We ran DFT (PBEsol) on polar orthorhombic (Pca2_1) Hf0.5Zr0.5O2, Si on 6.25% of cation sites, uncompensated O vacancies on 3.12% of O sites (stress-free, single Hf15Zr15Si2O62 special quasirandom structure, collective polarization reversal through the nonpolar tetragonal intermediate) (remark: not checked against measurements; the polar phase is strongly distorted) and found that its polarization switching barrier is 53.2 meV per formula unit, its energy of the polarization-reversed state with respect to the starting state, for a fixed dopant arrangement is 53.1 meV per formula unit and its ½ΔP on switching, c-axis component is 40.6 μC/cm2.
When the gas-phase dissociative ionization e⁻ + TiCl3(NHMe) → TiCl2(NHMe)⁺ + Cl + 2 e⁻ is calculated with B2GP-PLYP-D3(BJ)//ωB97X-D3(BJ) (remark: not checked against measurements), the thermodynamic threshold energy at 0 K is 11.83 eV.
When the reaction C5H7O2* + H* → Hacac at a full inhibitor layer of acetylacetone (enol) (bound by Hacac + OH* → C5H7O2* + H2O; 3.6 per nm²) on amorphous Al2O3 with 7.2 OH per nm² (1.11 nm² cell) is calculated with optB88-vdW//r2SCAN+rVV10 (remark: r2SCAN+rVV10 missed its lab check on layers' densities and losses; one patch of a glass that a learned potential made; the slab has a lower form), the Ea is 1.21 eV, the reaction energy before product desorption is 0.58 eV, the reaction energy with products at infinite separation is 1.34 eV and the product desorption energy is 0.76 eV.
We ran PBE0-D3(BJ)//ωB97X-D3(BJ) on gaseous 2-C4F8 (name: (E)-octafluoro-2-butene) (remark: this method's mean absolute error is over its lab check's limit; the ion is twisted about the double bond) and found that its AEA is 0.90 eV.
We ran PBE0-D3(BJ) on the gas-phase reaction Bi(OEt)3 → Bi(OH)(OEt)2 + C2H4 (remark: not checked against measurements) and found that its ΔH‡_298K for a single step is 245.6 kJ mol⁻¹ and its entropy change from reactants to transition state at 298 K and 1 bar, one step is 5 J/(mol K).
When a Si atom (in SiH2; bonded to 2 H, and to 4 Mo of the surface) of the adsorbed product of the step SiH2Cl* → SiH2* + Cl* (earlier: SiH2Cl2 dissociates at its bond to Cl) on pristine molybdenum (110) substrate (at a coverage of 0.89/nm²) is calculated with PBEsol ΔSCF on r2SCAN+rVV10 geometries (remark: its lab check passed, but had no case like this; the product may have lower forms), the BE(Si 2p3/2) relative to the Fermi edge with single-line experimental calibration is 99.29 eV.
When the gas-phase ion-pair formation e⁻ + SiH3(Me-amd) → SiH3⁺ + Me-amd⁻ + e⁻ (Me-amd: N,N'-dimethylacetamidinato) is calculated with r2SCAN-D4//ωB97X-D3(BJ) (remark: not checked against measurements), the thermodynamic threshold energy at 0 K is 10.32 eV.
We ran transition-state theory on r2SCAN+rVV10 on the reaction Ru(PhEt)(Et-chd) → Ru(PhEt)* + Et-chd (Ru(PhEt)(Et-chd) = (1-ethyl-1,4-cyclohexadiene)(ethylbenzene)ruthenium) on a-HfO2 slab with 6.7 surface OH per nm² (1.19 nm² slab cell, gas phase at 10 Pa) (remark: this method missed its lab check on sticking probabilities; a higher saddle may lie on the way; a lower path may exist; a structure isn't fully relaxed; crowded by its periodic images; one patch of a glass that a learned potential made; the saddle may be that of another motion; with estimated vibrations) and found that its log10(net TOF / s⁻¹) at 150 °C, without competing reactions is -18.4, its log10(net TOF / s⁻¹) at 250 °C, without competing reactions is -14.9, its log10(net TOF / s⁻¹) at 350 °C, without competing reactions is -12.9 and its log10(net TOF / s⁻¹) at 450 °C, without competing reactions is -11.5.
We ran DFT (r2SCAN) on an O atom (bonded to 2 Ga and 2 Zn; 3.17 Å from the defect) at an O vacancy (charge 0; the missing O was bonded to 1 In, 1 Ga and 2 Zn; nearest metals Ga at 1.5 Å, Zn at 1.5 Å, Zn at 2.3 Å, In at 2.7 Å and Ga at 3.4 Å) in amorphous In-Ga-Zn-O (In:Ga:Zn = 1:3:2) (remark: such values missed their lab check; a learned potential made the glass; the sign means little, as η is near 1) and found that its ¹⁷O quadrupole coupling C_Q (eQV_zz/h) is -2.20 MHz and its asymmetry ηQ of the quadrupole coupling tensor is 0.99.
When Zn_Ta in B-Ta2O5 (C2/c, monoclinic) is calculated with DFT (r2SCAN) (remark: this charge state isn't settled), the QTAIM charge of the Zn atom with the defect in the +3 charge state is 1.41 e.
When the reaction O-H* + RuCpEt(CO)2 → O-Ru(C5H5)(CO)2* + C2H6 (RuCpEt(CO)2 = dicarbonyl(cyclopentadienyl)(ethyl)ruthenium) on a-TiO2 slab with 4.1 surface OH per nm² (cell footprint 1.46 nm²) is calculated with optB88-vdW//r2SCAN+rVV10 (remark: r2SCAN+rVV10 missed its lab check on barriers; one patch of a glass that a learned potential made), the surface reaction barrier starting from the adsorbed state is 1.07 eV and the TS energy relative to separated reactants is -0.09 eV.
When Ir(CH2CHCH2)3 adsorbed on Ir(211) is calculated with optB88-vdW//rev-vdW-DF2 (remark: the same calculation in rev-vdW-DF2 missed its lab check), the adsorption energy ΔE_ads (exothermic negative) is -5.32 eV and the formation energy relative to Ir(s), CH4(g) and H2(g) is 5.37 eV.
When the gas-phase reaction VI2 → VI + I is calculated with ωB97M-V//PBE0-D3(BJ) (remark: unsure, as CCSD(T) disagrees), the bond dissociation enthalpy, ΔH_298 is 301.7 kJ mol⁻¹, the ΔG_rxn at 298 K and 1 bar is 264 kJ mol⁻¹, the ΔG_rxn at 500 K and 1 bar is 236 kJ mol⁻¹ and the ΔG_rxn at 700 K and 1 bar is 208 kJ mol⁻¹.
When interstitially incorporated Mo in amorphous GeO2 (q = 0, cell-to-cell mean) is calculated with PBEsol on r2SCAN geometries (remark: not checked against measurements; a learned potential made the glass; an electronic state is unsure; a saddle is unconfirmed; a lower path may be missing; charge or spin leaves the guest in some cells), the migration barrier over 10 Å from the lowest-energy site is 6.37 eV.
When WOF4 (I4, tetragonal) is calculated with rev-vdW-DF2 (remark: has imaginary modes), the maximum phonon frequency without LO-TO splitting is 1051 cm⁻¹, the ZPE is 0.062 eV atom⁻¹ and the S_vib at 298 K per mole of formula units is 154.9 J/(mol K).
We ran DD-RSH-CAM on F_O in HfZrO4 (P21, monoclinic) (ordered alloy, substitution at a 2a site surrounded by 2 zirconium, 1 hafnium and 1 oxygen atoms, on average 2.21 Å away) (remark: the carriers may be the host's own; a charge may not be stable; this method missed its lab check) and found that its lowest stable defect charge state is -1 e.
When the reaction Si3H8(g) → Si2H5* + SiH3* (dissociative adsorption; the two halves go to facing atoms of two dimer rows) at whichever two nearby dimer atoms give the lowest path (bare Si and bare Si) on clean Si(001)-(2×1) (cell cross-section 2.36 nm² parallel to the surface) is calculated with transition-state theory on r2SCAN+rVV10 (remark: this method missed its lab check on barriers; a lower path may exist; a state with two lone dangling bonds may have a lower, spin-polarized form; its electronic state is in doubt), the log10 r (r in s⁻¹ per free site), from the gas phase at 1 Torr and 400 °C is -1.5, the log10 r (r in s⁻¹ per free site), from the gas phase at 1 Torr and 600 °C is -0.8, the log10 r (r in s⁻¹ per free site), from the gas phase at 1 Torr and 800 °C is -0.3, the log10 r (r in s⁻¹ per free site), from the gas phase at 1 Torr and 1000 °C is 0.1, the log10 of the rate coefficient in s⁻¹ for crossing the barrier out of the adsorbed state at 400 °C is 5.0 and the log10 of the rate coefficient in s⁻¹ for crossing the barrier out of the adsorbed state at 600 °C is 6.9.
We ran r2SCAN+rVV10 on ZrO2 + 6.25 at.% Si (cation basis), orthorhombic Pbca, antipolar (epitaxially strained to the (001) plane of the polar phase at 0% biaxial strain, in its own lowest-energy orientation, single Zr30Si2O64 SQS) and found that its mean qB(Si) is 3.28 e, its mean qB(Zr) is 2.69 e and its mean qB(O) is -1.36 e.
When interstitial C in the subsurface of Al/Co-terminated CoAl(110) (1.5 C atoms/nm², lowest-energy site within 2.15 Å below the surface) is calculated with r2SCAN+rVV10 on rescaled rev-vdW-DF2 geometries (remark: the same calculation in rev-vdW-DF2 missed its lab check on pure metals; the slab may have a lower magnetic state), the C incorporation energy referenced to gaseous CH4 minus 2 H2 (negative means exothermic) is 2.66 eV and the energy relative to adsorbed C is 0.90 eV.
We ran HSE06 on r2SCAN geometries on an In atom (bonded to 5 O; to 6 O without the defect; 2.46 Å from the defect) at an O vacancy (charge +2; the missing O was bonded to 3 In and 1 Zn; nearest metals In at 2.4 Å, In at 2.5 Å, Zn at 2.7 Å, In at 2.9 Å and Zn at 3.1 Å) in amorphous In-Ga-Zn oxide (In:Ga:Zn = 5:1:6) (remark: such values missed their lab check, which had only other elements; a learned potential made the glass) and found that its QCC C_Q for In-115 is -343 MHz.
We ran PBEsol on r2SCAN geometries on W-site Ru at the energy barrier top for 1/2[1-11] shear on (110) in W (Im-3m, cubic) (remark: not checked against measurements) and found that its ΔE_seg (site adjacent to the fault plane, nearest position, negative = segregation favored) is -0.725 eV.
When interstitially incorporated Co in amorphous Si3N4 (mean over the most stable site of each cell) is calculated with r2SCAN+rVV10 on r2SCAN geometries (remark: not checked against measurements; a learned potential made the glass; the guest binds to a flaw of the glass in some cells), the ε(+2/+1) − Ev is 0.75 eV, the ε(+1/0) − Ev is 1.53 eV and the ε(0/−1) − Ev is 2.04 eV.
We ran scalar-relativistic Hartree-Fock on an isolated Br⁰–Bi⁰ atom pair (lowest electronic state found, relative to the separated-atom limit) (remark: not checked against measurements) and found that its pair potential V(r) at r = 0.8 Å is 678.4 eV, its pair potential V(r) at r = 0.9 Å is 421.4 eV and its pair potential V(r) at r = 1 Å is 267.6 eV.
We ran DFT (PBEsol) on the self-adatom on the (10-12) surface of hexagonal close-packed ruthenium (most stable termination, unreconstructed) (remark: the same calculation in r2SCAN missed its lab check) and found that its energy barrier to migration parallel to [010] is 1.07 eV, its Ea (E_f + Em) for diffusion along [010] is 1.48 eV, its diffusion barrier Em perpendicular to [010] is 2.04 eV and its diffusion activation energy (formation + migration) across [010] is 2.45 eV.